Computed values

[hybrid DFT (HSE06)] wurtzite GaN (space group P6₃mc), defect pair of a Ga-site vacancy and a F-on-N substitution, charge +2, spin 3/2, about Cs symmetry, nucleus: Ga with 4 N at 1.93 to 1.95 Å, 1.94 Å from the atom with the most spin, mean of 2 alike (remark: a state with opposed spins is lower; the ground state is unsure; the isotropic part lacks core polarization): ⁶⁹Ga isotropic hyperfine coupling = -33.7 MHz, axial hyperfine coupling constant b of ⁶⁹Ga (with A∥ = a + 2b) = -0.32 MHz